Computed values

1. Mg2InSbO6 (R3): PBEsol (remark: doubtful) harmonic mean of the directional hole effective masses 2.932 m_0
2. Mo2WS6, 2D form, in-plane strain: +3%, biaxial: r2SCAN harmonic mean of the directional hole effective masses 1.831 m_0, strain energy per atom 28.07 meV per atom, mean in-plane stress (σ_xx + σ_yy)/2 (negative in compression) 4.832 N/m
3. ZrHf3S8 (R-3m): optB88-vdW harmonic mean of the directional hole effective masses 0.359 m_0
4. chalcopyrite CuBSe2: PBEsol harmonic mean of the directional hole effective masses 0.333 m_0, median photon energy hν for optical transitions 4.488 eV
5. Al2InP3 (C2/m): LDA (remark: doubtful) harmonic mean of the directional hole effective masses 0.318 m_0
6. PdSeBr (C2/m): r²SCAN+rVV10 harmonic mean of the directional hole effective masses 1.644 m_0
7. Cl (Cmce), at 1.5 GPa: TASK (remark: doubtful) harmonic mean of the directional hole effective masses 1.658 m_0
8. YLuAl2O6 (P-3m1), +1% uniaxial strain along [1-100]: TASK harmonic mean of the directional hole effective masses 1.283 m_0